Calculated properties

formula & space group & theory & remark & result \\
\hline
TlCrO4F & #12 & r²SCAN shifted to the HSE06 gap & - & n(589 nm) for E ⊥ bc 2.05; n (E ∥ c, λ = 589 nm) 2.10; b-axis refractive index at 589 nm 2.18 \\
TlIn2UCl8 & #10 & r²SCAN+rVV10 & - & volume 31.8 A^3/atom \\
YZrO3 & #5 & r²SCAN shifted to the HSE06 gap & - & zero-frequency electronic refractive index 2.53; ε∞ 6.42; n(589 nm) 2.69; birefringence in the long-wavelength limit 0.136; optical anisotropy Δn (589 nm) 0.601; lowest photon energy with direct absorption coefficient α_dir ≥ 1 μm⁻¹ 1.25 eV \\
Y2RuIr & Fm-3m & r2SCAN & - & ε2^inter(0.5 eV) 28; ε2^inter(0.75 eV) 16; ε2^inter(1 eV) 24; ε2^inter(1.25 eV) 23; ε2^inter(1.5 eV) 16; ε2^inter(2 eV) 7.6 \\
TmZnSn2 & P4/nmm & r2SCAN & - & bare Drude plasma energy 5.45 eV; minimum principal-axis bare plasma energy ħω_p,min 4.24 eV; lowest plasmon energy 14.21 eV; αs (opaque sample) 38 %; T_vis of a 10 nm film 16 %; energy width ΔE of the hyperbolic window 0.00 eV \\
La2Mg4PdAu & Amm2 & r2SCAN & - & 5d-projected local density of states at the Fermi level per eV per lanthanum atom 1.07; 4f-projected local density of states at the Fermi level per eV per lanthanum atom 0.096; 4d-projected local density of states at the Fermi level per eV per palladium atom 0.088; 5d-projected local density of states at the Fermi level per eV per gold atom 0.040 \\
SrRuGa4 & #51 & r2SCAN & - & (ρλ)_max (worst transport axis) 42.5 ×10⁻¹⁶ Ω m² \\
Sc3Rh2Zn & #123 & r2SCAN & - & elastic constant C11 200 GPa; elastic constant C12 83.0 GPa; elastic constant C13 85.2 GPa; elastic constant C33 164 GPa; elastic constant C44 58.6 GPa; elastic constant C66 58.6 GPa \\
half-Heusler HfRhSb & - & r²SCAN + spin-orbit coupling & - & SOC-corrected r2SCAN band gap 1.21 eV \\
MgNiIrSn & F-43m & r2SCAN & - & spectral reflectance R(λ) at 450 nm 43 %; spectral reflectance R(λ) at 550 nm 47 %; spectral reflectance R(λ) at 633 nm 48 %; spectral reflectance R(λ) at 650 nm 48 % \\
Tm2Pd2In & #127 & r2SCAN & metallic, and in good metals electrons carry most of the heat & Pugh's ductility index (B/G) 2.54; longitudinal acoustic velocity 3.78 km s⁻¹; shear sound velocity 1.92 km s⁻¹; vm 2.15 km s⁻¹; θD 232 K; theoretical minimum κL 0.56 W/m-K \\
Na4La3CeSe8 & #166 & r²SCAN+rVV10 & - & CBM effective mass 4.80 m₀ \\